{"formula": "short-circuited Ru(0001)/Hf₀.₅Zr₀.₅O₂(111)/Ru(0001) capacitor with a polar Pca2_1 film", "case": "6 cation planes thick, ordered alloy, hcp Ru strained to fit the film, abrupt single-domain model, polarization counted from cubic fluorite, with Sr in place of all the outermost cations and 1 O removed for each outermost cation at its top interface, polarized toward the top interface, at the interface that the polarization points away from", "xc": "r²SCAN+rVV10", "remark": "not checked against measurements", "areal density of contacts from the film's O to the electrode's Ru [per nm²]": 11.0, "shortest length of contacts from the film's O to the electrode's Ru [Å]": 1.98, "mean length of contacts from the film's O to the electrode's Ru [Å]": 2.19, "areal density of contacts from the film's Zr to the electrode's Ru [per nm²]": 17.7, "shortest length of contacts from the film's Zr to the electrode's Ru [Å]": 2.97, "mean length of contacts from the film's Zr to the electrode's Ru [Å]": 3.45}